| compound | symmetry | system | functional | result |
|---|---|---|---|---|
| Ta4GaGeC2(11-20) slab | P-6m2, no. 187 | 7.9 Å thick layer | r²SCAN | density of states N(E) averaged over approximately EF ± 0.2 eV 0.458 states/eV per atom |
| In8Se | I4/mmm, no. 139 | - | r²SCAN | density of states N(E) averaged over approximately EF ± 0.2 eV 0.441 states/eV per atom |
| BiTeSe4 | P-1, no. 2 | isolated sheet, 3 layers thick | HSEsol | density of states N(E) averaged over approximately EF ± 0.2 eV 0.488 states/eV per atom |
| RhNi3Al4(110) slab | P4/mmm, no. 123 | 10.2 Å thick layer | r2SCAN+rVV10 | density of states N(E) averaged over approximately EF ± 0.2 eV 0.489 states/eV per atom |
| Rh8Pd(100) slab | I4/mmm, no. 139 | 8.0 Å thick layer | WC | density of states N(E) averaged over approximately EF ± 0.2 eV 1.769 states/eV per atom |
| Sc2RuCo | Fm-3m | - | r²SCAN | density of states N(E) averaged over approximately EF ± 0.2 eV 0.514 states/eV per atom; average electron speed at the Fermi level 6.222 10⁵ m/s |
| Co5NiAl6(100) slab | P2/m, no. 10 | 6.0 Å thick layer | HSE06 | density of states N(E) averaged over approximately EF ± 0.2 eV 0.392 states/eV per atom |
| Zr5NbC5 | C2/m | (100) surface, 9.8 Å film | PBEsol | density of states N(E) averaged over approximately EF ± 0.2 eV 0.474 states/eV per atom |
| PtTa2Se6 | C2/m, no. 12 | - | r2SCAN+rVV10 | density of states N(E) averaged over approximately EF ± 0.2 eV 0.153 states/eV per atom |
| Si2Te | Cmcm, no. 63 | isolated sheet, 2 layers thick | r²SCAN | density of states N(E) averaged over approximately EF ± 0.2 eV 0.066 states/eV per atom |
| Pt2Pd2Sn | C2/m, no. 12 | - | TM | density of states N(E) averaged over approximately EF ± 0.2 eV 0.600 states/eV per atom |
| RhPt(110) slab | I41/amd, no. 141 | 6.8 Å thick layer | OFR2 | density of states N(E) averaged over approximately EF ± 0.2 eV 1.730 states/eV per atom |